Formula, Space group, Method, Permittivity at 633 nm (ε1), Permittivity at 633 nm (ε2)
Au1 Ba2 Ga1 N1, P21/m, r²SCAN+rVV10, 3.0, 5.4
BaPd5Ge2, Immm, r²SCAN, -2.3, 18
ordered HgTe0.25Se0.5S0.25, I-42m, r²SCAN+rVV10, 11, 6.5
As2 Mn1 Rh1, P-3m1, r²SCAN, 0.07, 17